{"compound": "Rb2HfCl2I4", "space_group": "C2/m, no. 12", "system": "-1% [100] uniaxial strain", "method": "vdW-DF-cx", "calculated smallest direct gap [eV]": 2.261}
{"compound": "MgCdZn2S4", "space_group": "I-42m, no. 121", "system": "-1.5% [110] uniaxial strain", "method": "DD-PBE0", "calculated smallest direct gap [eV]": 3.480}
{"compound": "Sr2HfSe4", "space_group": "I4/mmm, no. 139", "system": "keeping the Ba2HfSe4 lattice", "method": "HSE06 hybrid DFT", "calculated smallest direct gap [eV]": 1.424}
{"compound": "Li2SiS3", "space_group": "Cmc21, no. 36", "system": "under 4 GPa pressure", "method": "evGW0@PBEsol", "calculated smallest direct gap [eV]": 5.139}